orthorhombic ZrTi2Sb (Cmcm), (010) surface plane by PBEsol → surface energy 1.67 J/m^2
trigonal ZnSnN2 (P3m1) by HSE06 → atomic volume 12.1 Å³/atom